First-principles data

We ran HISS + one-dimensional multiphonon theory with HSE06 coupling on an interstitial Cu atom in m-HfO2 (total magnetization (μB): 0 for q = +3, 1 for q = +2) (remark: the host also self-traps holes; the repulsion is overstated; such values missed their lab check badly, and real capture can be far faster) and found that its direct multiphonon capture cross-section at 300 K (hole capture at charge +2) is 6.2e-20 cm².